[HSE06] FeGa5Ru4 (space group No. 123), (101) surface, 11.7 Å thick film (remark: doubtful): E_vac − EF = 3.9 eV
[PBEsol] Ti3Sn2N5 (space group C2/m), (100) surface, 20.0 Å film: E_vac − EF = 3.8 eV
[TM] Au8Ag3In2 (space group Cmmm), (110) surface, 21.0 Å film: E_vac − EF = 4.6 eV
[MS1] ZrNCl, O substituting for N in a sheet, 1 in 8 (remark: doubtful): E_vac − EF = 4.0 eV
[HSE06] InMo3S3 (space group No. 176), (0001) surface, 4.4 Å thick film: E_vac − EF = 4.6 eV
[r2SCAN] Pd6AuIn5 (space group Immm), (001) surface, 13.6 Å film: E_vac − EF = 4.5 eV
[r2SCAN] PdSe (space group No. 131), (101) surface, 12.7 Å thick film: E_vac − EF = 5.4 eV
[HSE06] C4Ta2WZr (space group No. 119), (100) surface, 8.9 Å thick film: E_vac − EF = 3.4 eV
[r2SCAN] AgAuScY (space group No. 99), (110) surface, 7.3 Å thick film: E_vac − EF = 3.4 eV
[vdW-DF-C09] BiLa3S2 (space group No. 164), (11-20) surface, 4.3 Å thick film: E_vac − EF = 2.6 eV
[r²SCAN+rVV10] CoGeNb (space group No. 62), (010) surface, 3.7 Å thick film: E_vac − EF = 4.7 eV
[vdW-DF-C09] CuRu2Sc3 (space group No. 123), (110) surface, 4.5 Å thick film: E_vac − EF = 3.5 eV
[HSE06] Sc2NiIn2Sn4 (space group Cmmm), (100) surface, 4.2 Å film: E_vac − EF = 4.3 eV
[optB88-vdW] ordered Sr1.5Ca0.5Zn (space group No. 123), (110) surface, 5.5 Å thick film: E_vac − EF = 1.3 eV
[PBEsol] Mo6Nb2W (space group No. 12), (100) surface, 12.1 Å thick film: E_vac − EF = 4.0 eV
[PBEsol] AgSbSe3 (space group No. 12), (100) surface, 13.6 Å thick film: E_vac − EF = 5.2 eV